Computed values

- InGaNSb [Pmc2_1], uniaxially strained by +2% along [001]: DFT-r2SCAN a-axis length 3.964 Å, unit-cell edge length b 6.841 Å, lattice parameter c 6.310 Å, D_calc 6.215 g/cm³, average nearest-neighbor distance 2.215 Å, shortest center-to-vertex distance in the Sb coordination polyhedron 2.626 Å